We ran optB88-vdW//rev-vdW-DF2 on the reaction MoO2F2(g) + (CH3)2NNH2(g) → Mo(s) + 2 HCN(g) + 2 H2O(g) + 2 HF(g) (remark: this method missed its lab check, putting depositions too far uphill) and found that its electronic energy change of the reaction, ΔE is 3.60 eV, its reaction free energy at 200 °C with each gas at 1 bar is 0.54 eV, its reaction free energy at 300 °C with each gas at 1 bar is -0.05 eV and its reaction free energy at 400 °C with each gas at 1 bar is -0.63 eV.

When the reaction 1/2 [RuCl4]2(g) + 4 HI(g) → Ru(s) + 2 I2(g) + 4 HCl(g) is calculated with optB88-vdW//rev-vdW-DF2 (remark: this method missed its lab check, putting depositions too far uphill), the electronic energy change of the reaction, ΔE is -1.17 eV, the reaction free energy at 200 °C with each gas at 1 bar is -1.97 eV, the reaction free energy at 300 °C with each gas at 1 bar is -2.14 eV and the reaction free energy at 400 °C with each gas at 1 bar is -2.31 eV.